- the W2N (fcc metal with ordered N in half of its octahedral holes)(001) / fcc Rh(111) junction, listed from the bottom up, matched at 5:15 surface cells, strained by up to 1.5%, each crystal's close-packed rows turned from the last one's by 4°: RPBE (remark: the same calculation in r2SCAN missed its lab check; an idealized interface) work of adhesion per unit area for rhodium atop W<sub>2</sub>N 3.40 J m⁻²
- the bcc V(110) / fcc Cu(111) junction, listed from the bottom up, matched at 5:6 surface cells, strained by up to 1.9%, each crystal's close-packed rows turned from the last one's by 19°: PBEsol (remark: the same calculation in r2SCAN missed its lab check; an idealized interface) work of adhesion between lower V and upper Cu 3.68 J m⁻²
- the coincidence interface of Mo(110) with bcc Ta(110), matched at 9:8 surface cells, rotated by 19.5°, Ta strained by 1.1% and 1.1%: r²SCAN (remark: this method missed its lab check; an idealized interface; a lower structure may exist; an atom of the conductor has entered the other material) work of adhesion 5.01 J m⁻², ideal work of separation, with no transfer of interfacial atoms between the faces 5.29 J m⁻²
- fcc Cu(111)–C11b WSi<sub>2</sub>(110) contact, bottom-up layer order, 3:1 surface-cell ratio, up to 1.9% applied strain, close-packed rows parallel: RPBE (remark: the same calculation in r2SCAN missed its lab check; an idealized interface) work of adhesion between bottom Cu and top WSi<sub>2</sub> 2.36 J m⁻²
- Ir(111) under a methylated silica monolayer that faces it with 4 hydroxyl groups per Si8O12 cell, a model of a low-k dielectric: r²SCAN (remark: not checked against measurements; an idealized interface) work of adhesion 0.097 J m⁻²
- hcp Ru(0001) / Mo-terminated A15 Mo3Si(001) junction, stacking from bottom to top, 15:4 coincidence cell, strain ≤ 1.1%, close-packed rows rotated by 14° from one crystal to the next: RPBE (remark: the same calculation in r2SCAN missed its lab check; an idealized interface) work of adhesion between bottom Ru and top Mo<sub>3</sub>Si 4.34 J m⁻²
- hcp Ti(0001)–bcc Mo(110) contact, the lowest in energy of 3 small samples, listed from the bottom up, matched at 14:15 surface cells, strained by up to 0.7%, close-packed rows parallel, with about 50% of the atoms exchanged at random between the two interfacial planes: PBEsol (remark: the same calculation in r2SCAN missed its lab check; the mixing is imposed, and needn't be stable) work of adhesion (W<sub>adh</sub>) between the lower titanium and upper molybdenum slabs, including the energy to unmix the interface 5.70 J m⁻²
- bcc Mo(110) / one sheet of 2H-MoS2 / bcc Mo(110) junction, from the bottom layer upward, supercells of 6:5:6 surface cells, maximum applied strain 1.5%, layer-to-layer rotations of 19° then 19° in the close-packed rows, zigzag rows for the sheet: vdW-DF-cx (remark: the same calculation in r2SCAN missed its lab check; an idealized interface) work of adhesion (between the 2H-MoS2 and the upper Mo) 1.97 J/m²
- hcp Ru(0001) interlayer of 4 atomic planes between fcc Ir(111) leads, bottom to top, strain up to 0.4%, close-packed rows parallel, leads aligned: r²SCAN (remark: this method missed its lab check; an idealized interface) adhesion energy per unit area between the Ru and the upper Ir 5.47 J m⁻²
- hcp Ru(0001) / 3 atomic planes of N-terminated rock-salt TiN(111) / CsCl-type RuAl(110) junction, bottom-to-top order, 12:10:6 commensurate interface supercell (surface cells per layer), max. strain 3.8%, layer-to-layer twist of close-packed rows 27°, then 21°: RPBE (remark: the same calculation in r2SCAN missed its lab check; an idealized interface) work of adhesion W<sub>ad</sub> between the bottom Ru layer and the TiN 2.81 J m⁻², W<sub>ad</sub> (TiN/upper RuAl) 2.47 J m⁻²
- fcc Rh(111) / 7 atomic planes of Ta-terminated WC-type TaN(0001) / fcc Rh(111) junction, written from the bottom layer up, lattice-matched with 16:13:16 surface cells, strains up to 1%, close-packed rows misoriented by 14° at the lower interface and 14° at the upper, upper lead a twin of the lower: PBEsol (remark: the same calculation in r2SCAN missed its lab check; an idealized interface) adhesion energy between the TaN and the upper Rh 5.95 J m⁻²
- the fcc Cu(111) / Ca-terminated CrB-type CaSi(010) junction, listed from the bottom up, matched at 6:2 surface cells, strained by up to 1.9%, close-packed rows parallel: r²SCAN (remark: this method missed its lab check; an idealized interface; a lower structure may exist) work of adhesion between bottom Cu and top CaSi 1.40 J m⁻²
- coincidence interface of B20 CoSi(001) with Ta-terminated WC-type TaN(0001), 8:21 surface unit cells, twist angle 0°, in-plane strain in TaN of -0.5% and -1.5%: r²SCAN+rVV10 (remark: the same calculation in r2SCAN missed its lab check; an idealized interface; the interface was relaxed in a higher electronic state; its electronic or magnetic state is unsure) work of adhesion 4.77 J m⁻²
- fcc Cu(111) / fcc Rh(111) interface, listed from the bottom up, coherent, strained by up to 3.1%, close-packed rows parallel: r²SCAN (remark: this method missed its lab check; an idealized interface; it has moments that may be an artifact) work of adhesion between lower Cu and upper Rh 3.68 J m⁻²
- C40 TaSi2(0001) / 7 atomic planes of Ta-terminated rock-salt TaN(111) / C40 TaSi2(0001) junction, bottom-to-top order, 3:7:3 commensurate interface supercell (surface cells per layer), max. strain 0.4%, layer-to-layer twist of close-packed rows 17°, then 17°: r²SCAN (remark: this method missed its lab check; an idealized interface) W<sub>ad</sub> (TaN/upper TaSi<sub>2</sub>) 4.83 J m⁻²
- hcp Ru(0001) / Zr-terminated P6/mmm Zr4Al3(10-10) junction, bottom-up layer order, 14:3 surface-cell ratio, up to 2.3% applied strain, close-packed rows parallel: PBEsol (remark: the same calculation in r2SCAN missed its lab check; an idealized interface; a lower structure may exist) work of adhesion between bottom Ru and top Zr<sub>4</sub>Al<sub>3</sub> 4.72 J m⁻²
- the bcc W(110) / 1 atomic plane of bcc Mo(110) / bcc W(110) junction, listed from the bottom up, strained by up to 0.4%, close-packed rows parallel: r²SCAN (remark: this method missed its lab check; an idealized interface) adhesion energy per unit area between the Mo and the upper W 6.64 J m⁻²
- the hcp Ru(0001) / FeB-type TiSi(010) junction, listed from the bottom up, matched at 15:3 surface cells, strained by up to 1.6%, each crystal's close-packed rows turned from the last one's by 8°: PBEsol (remark: the same calculation in r2SCAN missed its lab check; an idealized interface) work of adhesion between bottom Ru and top TiSi 4.62 J m⁻²
- coincidence interface of Si-terminated CoSi2(111) with N-terminated WC-type TaN(0001), 7:12 surface unit cells, twist angle 10.9°, in-plane strain in TaN of -2.2% and -2.2%: r²SCAN (remark: this method missed its lab check; an idealized interface; its electronic or magnetic state is unsure; a lower structure may exist; the clean interface may be only metastable; the parted face is only metastable) work of adhesion 3.14 J m⁻², ideal work of separation, with no transfer of interfacial atoms between the faces 3.14 J m⁻²
- the CsCl-type NiAl(110) / one sheet of 2H-MoS2 / CsCl-type NiAl(110) junction, listed from the bottom up, matched at 9:12:9 surface cells, strained by up to 1.7%, each crystal's close-packed rows turned from the last one's by 14° then 14°, taking the sheet's zigzag rows: r²SCAN+rVV10 (remark: the same calculation in r2SCAN missed its lab check; an idealized interface) work of adhesion (between the 2H-MoS2 and the upper NiAl) 0.70 J/m²
- Ru(0001)/LaSi<sub>2</sub>(100) junction between hcp Ru and ThSi<sub>2</sub>-type LaSi<sub>2</sub>, stacking from bottom to top, 30:3 coincidence cell, strain ≤ 1.5%, close-packed rows rotated by 26° from one crystal to the next: PBEsol (remark: the same calculation in r2SCAN missed its lab check; an idealized interface) work of adhesion between bottom Ru and top LaSi<sub>2</sub> 3.14 J m⁻²
- coincidence interface of Rh(111) with two sheets of graphene, supercell with 13:16 surface unit cells, rotation angle 13.9°, in-plane strains in graphene of -1.6% and -1.6%: rev-vdW-DF2 (remark: the same calculation in r2SCAN missed its lab check; an idealized interface) work of adhesion 0.44 J m⁻²
- heterostructure of two (110)-oriented body-centered cubic tungsten leads separated by 6 atomic planes of (001)-oriented TiN in the rock-salt structure, bottom-to-top order, 15:12:15 commensurate interface supercell (surface cells per layer), max. strain 2.2%, layer-to-layer twist of close-packed rows 8°, then 8°: PBEsol (remark: the same calculation in r2SCAN missed its lab check; an idealized interface) adhesion energy between the TiN and the upper W 2.71 J m⁻²
- CsCl-type NiAl(110) / 4 atomic planes of hcp Ru(0001) / CsCl-type NiAl(110) junction, bottom-up layer order, 7:13:7 surface-cell ratio, up to 1.4% applied strain, close-packed rows parallel: PBEsol (remark: the same calculation in r2SCAN missed its lab check; an idealized interface) W<sub>adh</sub> between Ru and the upper NiAl slab 4.31 J m⁻²